HfZr5Sn2Ge (hafnium zirconium tin germanide) [Amm2, #38]
functional: SevenNet-0 (machine-learned potential)
transverse sound velocity vt of the polycrystalline aggregate: 1.591 km/s
elastic Debye temperature θD: 190.7 K

Na4LiI5 [Immm], (100) surface, 8.9 Å film
functional: WC
ionization potential (IP): 5.60 eV

Cu2HgSnTe4 [I-42m], Ni substituting for Hg, 1 in 4
functional: HSE06
calculated energy of the lowest unoccupied state relative to the highest occupied state: 0.000 eV

TiV4Pt5 intermetallic [P4/mmm, #123]
functional: SevenNet-l3i5 (machine-learned potential)
formation energy: -0.63 eV atom⁻¹

KAuC2 (potassium gold carbide) [P4/mmm, #123]
functional: PBEsol
single-crystal elastic constant C44: 1.56 GPa
Voigt-Reuss-Hill Poisson ratio ν_VRH: 0.287

CrMnCoSi (chromium manganese cobalt silicide) [F-43m, #216], (110) slab, 5.9 Å thin film
functional: PBEsol+DMFT
largest screened d-shell local moment in the paramagnetic phase: 3.165 Bohr magnetons
largest instantaneous d-shell magnetic moment: 3.416 Bohr magnetons

Ir2Rh3 [P-1], neutral Rh vacancy (site 3 of 3), 30-atom cell
functional: HSE06
DOS within ~0.4 eV of EF: 0.836 states/eV per atom

NaMg2AlS4 (sodium magnesium aluminum sulfide) [I-42m, #121], (100) slab, 15.0 Å thin film
functional: BLYP
ionization potential (IP): 5.73 eV

Tl2PdHgCl6 (thallium palladium mercury chloride) [C2/m, #12], (010) slab, 10.2 Å thin film
functional: HSE06
mean nearest-neighbour distance: 2.448 Å
distance between the top and bottom atomic planes of the slab: 10.21 Å
shortest interatomic contact: 2.283 Å

FrGaS2 (francium gallium sulfide) [C2/c, #15]
functional: PET-MAD-S 1.6+D3(BJ) (machine-learned potential)
formation energy: -1.28 eV atom⁻¹

Rh3IrGe4 (rhodium iridium germanide) [Pm, #6], neutral point defect C_i, calculated in a cell of 32 atoms
functional: vdW-DF-cx
DOS within ~0.4 eV of EF: 0.302 states/eV per atom

Hf2ZrN2 [R3m], (11-20) surface, 6.4 Å film
functional: HSE12s
calculated Eg: 0.00 eV